DFT results

Within r2SCAN meta-GGA, In3AlV2Hf (space group Fmm2) is found to have a DOS near EF (about ±0.4 eV) of 0.567 states/eV per atom, a highest zone-center phonon frequency of the computed cell of 326.8 cm^-1 and an alloy formation enthalpy from the I4/mmm parent compounds HfV2In4 and HfV2Al4 of 21.35 meV/atom.